| compound | symmetry | system | functional | result |
|---|---|---|---|---|
| L10 NiCo | P4/mmm | started as P4/mmm | PET-OMat-S (machine-learned potential) | formation enthalpy 0.0 eV per atom |
| sodium lithium tungsten oxide (NaLiWO4) | I-4 | - | DFT (PBEsol) | electron effective mass 0.86 m_0 |